{"compound": "Ga3Al3Sb3Bi2As", "space_group": "Cm, #8", "system": "under 1.5 GPa", "method": "LDA", "calculated electronic band gap [eV]": 0.46}
{"compound": "alpha-beryllium bromide", "system": "uniaxial strain ε = -3% along [001]", "method": "r²SCAN+D3(BJ)", "calculated electronic band gap [eV]": 5.91}
{"compound": "CdFeSe2", "space_group": "Cm", "method": "PBEsol", "calculated electronic band gap [eV]": 0.00}
{"compound": "barium zinc fluoride (BaZnF4)", "space_group": "Cmc21, #36", "method": "HSE06@PBE", "calculated electronic band gap [eV]": 7.14}